Computed values

crystal	system	functional	remark	result
α-cristobalite SiO2(101) with 4.9 single Si-OH groups per nm²	reaction O-SbCl2* + Se(SiMe3)2 → O-SbCl(Se(SiMe3))* + SiMe3Cl (ligand swap with a co-reactant; following O-H* + SbCl3 → O-SbCl2* + HCl; the grafted Sb is bonded to one O of the surface), 1.63 nm² simulation cell	RPBE//r2SCAN+rVV10	not checked against measurements; a higher saddle may lie on the way	activation barrier from the adsorbed state 1.34 eV; ΔE‡ measured from the infinitely separated reactants 1.62 eV; reverse barrier from the adsorbed products 1.01 eV; overall energy barrier including desorption (largest rise from any state to a later one) 1.62 eV
fluorinated α-phase Al2O3(0001) with 10.2 F per square nanometre	ligand transfer F* + SiHCl(CH3)2 → H* + SiFCl(CH3)2, which hands H to a top Al atom (originally bonded to 2 O and 2 F), in-plane supercell area: 1.37 nm2	rev-vdW-DF2//r2SCAN+rVV10	r2SCAN+rVV10 missed its lab check on barriers; the starting site has a lower form	intrinsic activation energy (relative to the adsorbed reactant) 0.70 eV; relative energy of the transition state, with the separated reactants as zero 0.32 eV; reverse barrier from the adsorbed products 0.50 eV
surface-fluorinated bixbyite In2O3(111) (F coverage: 3.4 atoms/nm²)	ligand transfer F* + Al(C2H5)3 → C2H5* + AlF(C2H5)2, which hands C2H5 to a top In atom (originally bonded to 3 O and 3 F), in-plane supercell area: 1.78 nm2	HSE06-D3(BJ)//r2SCAN+rVV10	r2SCAN+rVV10 missed its lab check on barriers; a higher saddle may lie on the way; a lower path may exist; the barrier may be largely the molecule's release from another site; the reagent may bind far more strongly at the surface's O	intrinsic activation energy (relative to the adsorbed reactant) 1.30 eV; overall barrier including desorption (largest rise from any state to a later one) 2.58 eV
HfO2(-111) (monoclinic, fluorinated surface, 18.3 F/nm²)	ligand transfer F* + AlCl(CH3)2 → CH3* + AlFCl(CH3), which hands CH3 to a top Hf atom (originally bonded to 5 F and 3 O), in-plane supercell area: 1.31 nm2	RPBE//r2SCAN+rVV10	r2SCAN+rVV10 missed its lab check on barriers; a higher saddle may lie on the way; other bonds change too; the barrier may be largely the molecule's release from another site; the starting site has a lower form; the surface is metastable, as it has a lower form	intrinsic activation energy (relative to the adsorbed reactant) 1.18 eV; relative energy of the transition state, with the separated reactants as zero 1.19 eV; reverse barrier from the adsorbed products 0.70 eV
clean (2×2)-reconstructed InP(111)A surface	reaction Ga(CH3)3(g) → Ga(CH3)2* + CH3* (dissociative adsorption; Ga(CH3)2 goes to the P atom and CH3 to the In atom) at two bonded surface atoms (bare In and bare P), 1.80 nm² simulation cell	RPBE//r2SCAN+rVV10	r2SCAN+rVV10 missed its lab check on barriers	activation barrier from the adsorbed state 0.25 eV; ΔE‡ measured from the infinitely separated reactants 0.46 eV; ΔE‡_rev 0.68 eV; max(E_j − E_i) over all states i and later states j of the reaction path 0.46 eV
bare TaC(100)	etch step NF3(g) → F (on 1 Ta) + NF2 (on 1 Ta) (NF3 breaking its N-F bond), 1.29 nm² cell	r2SCAN+rVV10	not checked against measurements; no saddle was found; the barrier from the intact adsorbed state is unknown	activation barrier from the start of the path 0.00 eV
ScF3(100) at its fivefold site	ligand transfer F* + AlCl(CH3)2 → CH3* + AlFCl(CH3), which hands CH3 to a top Sc atom (originally bonded to 5 F; already with 1 CH3 in place of as many F), 1.62 nm² cell	rev-vdW-DF2//r2SCAN+rVV10	r2SCAN+rVV10 missed its lab check on barriers; a higher saddle may lie on the way; a lower path may exist; other bonds change too	intrinsic activation energy (relative to the adsorbed reactant) 1.95 eV; relative energy of the transition state, with the separated reactants as zero 0.00 eV; reverse barrier from the adsorbed products 0.25 eV
Ge(111), with one Cl on each top Ge atom	etch step F(g) → F (on the site's own Ge), with none of the surface's bonds parted (the first reaction of F• near the Ge-Ge back bond of (*Ge)3GeCl), 1.25 nm² cell	HSE06-D3(BJ)//r2SCAN+rVV10	this method missed its lab check on barriers; a barrierless path may exist; a state is metallic, and so sensitive to the k-mesh; another bond may react more easily; its electronic state is in doubt; semilocal DFT tends to lower or remove radicals' barriers; the etchant has already bound at the start; the saddle may be that of another motion	ΔE‡ relative to the initial state of the path 0.14 eV; transition-state energy minus the sum of the isolated reactant energies -1.91 eV